Calculated properties

compound	system	theory	remark	outward translational energy of desorbed GaBrO (estimated, 16.91 eV recoil) [eV]
non-crystalline InGaZnO4 with OH, rearranged, then with 5.2 bromine per nm² replacing OH	recoil ejection of GaBr from the surface, kick along the outward normal to the group GaBr as a whole with ligands that it shared with its neighbours, which has 4 Ga-O and 1 Br-In bonds to the surface and whose Ga lies 2.33 Å below the highest atom, 1.16 nm² cell at 0 K	r²SCAN molecular dynamics	not checked against measurements; a learned potential made the glass	0.47